Q: What does r2SCAN+rVV10 shifted to the HSE06 gap give for Bi₂Ge₂Te₅ [R3m]?
A: The refractive index at 589 nm (E ⊥ c) is 6.31 and the refractive index nc at 589 nm is 6.04.

Q: What does r2SCAN+rVV10 shifted to the HSE06 gap give for Cl₃Cs₂FPb [Immm]?
A: The refractive index n along [100] at λ = 589 nm is 1.70, the refractive index along the b axis at 589 nm is 1.88 and the refractive index nc at 589 nm is 1.81.

Task: estimate the r2SCAN+rVV10 shifted to the HSE06 gap result for AgCl₈Mg₃ [C2/m].
Answer: principal refractive index at 589 nm (32° from b) 1.38, n (λ = 589 nm, E at 32° to a) 1.32 and RI at 589 nm (46° from the c axis) 1.62

Task: estimate the r2SCAN shifted to the HSE06 gap result for Ca₂GdO₆Os [C2/m].
Answer: RI at 589 nm (31° from the c axis) 2.23, n (λ = 589 nm, E at 56° to a) 2.27 and principal refractive index at 589 nm (23° from b) 2.31

Q: What does r2SCAN+rVV10 shifted to the HSE06 gap give for Cl₂F₂PbTl₂ [I4/mmm]?
A: The refractive index at 589 nm (E ⊥ c) is 2.04 and the refractive index nc at 589 nm is 2.22.

Task: estimate the r2SCAN shifted to the HSE06 gap result for Mg₃O₇Sn₂ [Cmc2₁].
Answer: refractive index n along [100] at λ = 589 nm 1.88, refractive index along the b axis at 589 nm 1.88 and refractive index nc at 589 nm 1.87

Q: What does r2SCAN+U shifted to the HSE06 gap give for FrZnNiF6 [Imma]?
A: The refractive index n along [100] at λ = 589 nm is 1.79, the refractive index along the b axis at 589 nm is 1.65 and the refractive index nc at 589 nm is 1.79.

Task: estimate the r2SCAN+rVV10 shifted to the HSE06 gap result for CH4Co2O7P2 [C2/c].
Answer: RI at 589 nm (8° from the c axis) 1.65, refractive index along the b axis at 589 nm 1.65 and refractive index nearly perpendicular to (100) at a wavelength of 589 nm 1.66

Q: What does r2SCAN+rVV10 shifted to the HSE06 gap give for Cs2Ce2S5 [Cmce]?
A: The refractive index n along [100] at λ = 589 nm is 2.65, the refractive index along the b axis at 589 nm is 3.03 and the refractive index nc at 589 nm is 3.13.

Task: estimate the r2SCAN+rVV10 shifted to the HSE06 gap result for Br₅CsIn₄ [I4/mmm].
Answer: refractive index at 589 nm (E ⊥ c) 2.49 and refractive index nc at 589 nm 2.43

Q: What does r2SCAN+U+rVV10 shifted to the HSE06 gap give for Br₄FeKNa [P2₁]?
A: The RI at 589 nm (8° from the c axis) is 1.77, the refractive index along the b axis at 589 nm is 1.77 and the refractive index nearly perpendicular to (100) at a wavelength of 589 nm is 1.79.

Task: estimate the r2SCAN shifted to the HSE06 gap result for Na4Be2SnSi6O18·2H2O [C2/c].
Answer: n(589 nm) for E ⊥ bc 1.56, refractive index nc at 589 nm 1.57 and refractive index along the b axis at 589 nm 1.57
Experiment gives Na4Be2SnSi6O18·2H2O (C2/c) a refractive index of 1.579 (sorensenite, single crystal, at 589 nm, least principal value, Nakalaq sample) and a refractive index of 1.576 (sorensenite, at 589 nm, least principal value).

Task: estimate the r2SCAN+rVV10 shifted to the HSE06 gap result for AcS₆UZr [P3̄1c].
Answer: refractive index at 589 nm (E ⊥ c) 2.70 and refractive index nc at 589 nm 2.54

Task: estimate the r2SCAN+rVV10 shifted to the HSE06 gap result for CaCdCl₂H₂O₂ [P3m1].
Answer: refractive index at 589 nm (E ⊥ c) 1.79 and refractive index nc at 589 nm 1.77

Q: What does r2SCAN+U shifted to the HSE06 gap give for CrCuMg₃₀O₃₂ [P4/mmm]?
A: The refractive index at 589 nm (E ⊥ c) is 1.70 and the refractive index nc at 589 nm is 1.81.

Task: estimate the r2SCAN+rVV10 shifted to the HSE06 gap result for Ba₄Fe₂I₅S₄ [I4/m].
Answer: refractive index at 589 nm (E ⊥ c) 2.23 and refractive index nc at 589 nm 2.37

Q: What does r2SCAN shifted to the HSE06 gap give for C₃S₃Sc₄Y₂ [C2/c]?
A: The refractive index along the b axis at 589 nm is 3.42, the refractive index n along [100] at λ = 589 nm is 3.42 and the refractive index along c* at a wavelength of 589 nm is 3.78.

Task: estimate the r2SCAN shifted to the HSE06 gap result for CuInS₃Zr [Cmcm].
Answer: refractive index n along [100] at λ = 589 nm 3.78, refractive index along the b axis at 589 nm 3.28 and refractive index nc at 589 nm 3.93

Task: estimate the r2SCAN+rVV10 shifted to the HSE06 gap result for Br₆Na₃Sc [P3̄1c].
Answer: refractive index at 589 nm (E ⊥ c) 1.80 and refractive index nc at 589 nm 1.82

Q: What does r2SCAN+rVV10 shifted to the HSE06 gap give for K2HgZn2Se4 [C2/m]?
A: The n (λ = 589 nm, E at 43° to a) is 2.48, the RI at 589 nm (23° from the c axis) is 2.69 and the refractive index along the b axis at 589 nm is 2.73.

Q: What does r2SCAN+rVV10 shifted to the HSE06 gap give for CdGa₂Po₄ [I4̄]?
A: The refractive index at 589 nm (E ⊥ c) is 4.41 and the refractive index nc at 589 nm is 4.44.

Task: estimate the r2SCAN shifted to the HSE06 gap result for Ni₅Sb₅Ta₃ [C2].
Answer: n (λ = 589 nm, E at 29° to a) 4.87, RI at 589 nm (16° from the c axis) 5.21 and refractive index along the b axis at 589 nm 5.20

Task: estimate the r2SCAN+rVV10 shifted to the HSE06 gap result for Br₂Cl₂In₂Sn [C2/m].
Answer: refractive index along the b axis at 589 nm 2.53, RI at 589 nm (11° from the c axis) 2.65 and n (λ = 589 nm, E at 14° to a) 2.92

Q: What does r2SCAN+rVV10 shifted to the HSE06 gap give for AgF₆Ge [C2/m]?
A: The RI at 589 nm (28° from the c axis) is 1.52, the refractive index along the b axis at 589 nm is 1.59 and the n (λ = 589 nm, E at 60° to a) is 1.73.

Q: What does r2SCAN+U shifted to the HSE06 gap give for NiO₆PuSr [C2/c]?
A: The RI at 589 nm (11° from the c axis) is 2.21, the n (λ = 589 nm, E at 13° to a) is 2.54 and the refractive index along the b axis at 589 nm is 2.59.

Q: What does r2SCAN shifted to the HSE06 gap give for Cu₂K₂S₄Th [C2/m]?
A: The refractive index along c* at a wavelength of 589 nm is 2.31, the refractive index along the b axis at 589 nm is 2.52 and the refractive index n along [100] at λ = 589 nm is 2.63.

Q: What does r2SCAN+U+rVV10 shifted to the HSE06 gap give for Tl2Ni(H2P2O7)2·2H2O [P-1]?
A: The n (λ = 589 nm, E at 38° to a) is 1.68, the principal refractive index at 589 nm (45° from b) is 1.68 and the RI at 589 nm (23° from the c axis) is 1.71.

Q: What does r2SCAN+rVV10 shifted to the HSE06 gap give for CuScSrTe₃ [P2₁/m]?
A: The n (λ = 589 nm, E at 37° to a) is 3.22, the refractive index along the b axis at 589 nm is 3.77 and the RI at 589 nm (51° from the c axis) is 4.19.

Q: What does r2SCAN shifted to the HSE06 gap give for AcFS [P4/nmm]?
A: The refractive index at 589 nm (E ⊥ c) is 2.26 and the refractive index nc at 589 nm is 2.15.

Q: What does r2SCAN shifted to the HSE06 gap give for AsCu₄KS₄ [P2₁]?
A: The RI at 589 nm (38° from the c axis) is 2.83, the refractive index along the b axis at 589 nm is 3.01 and the n (λ = 589 nm, E at 51° to a) is 3.09.

Q: What does r2SCAN+rVV10 shifted to the HSE06 gap give for AsTe [C2]?
A: The RI at 589 nm (41° from the c axis) is 3.42, the n (λ = 589 nm, E at 41° to a) is 4.87 and the refractive index along the b axis at 589 nm is 6.00.

Q: What does r2SCAN+rVV10 shifted to the HSE06 gap give for RbKSiSe3 [C2/m]?
A: The refractive index along the b axis at 589 nm is 2.03, the n (λ = 589 nm, E at 6° to a) is 2.15 and the index of refraction at 589 nm almost perpendicular to the ab-plane is 2.16.